Cd2TeS (P-4m2)
functional: r²SCAN and r²SCAN+rVV10
remark: signs depend on the cell's orientation
bare electronic contribution to r51: -2.73 pm/V
bare electronic contribution to r13: -2.70 pm/V